DFT results

formula & space group & method & energy of mixing ΔE_mix (reference states: HgInPS and ZnInPS, both in space group R3m) [meV atom⁻¹] \\
\hline
ZnHg2In3P3S3 & Cm & PBEsol & -4.748 \\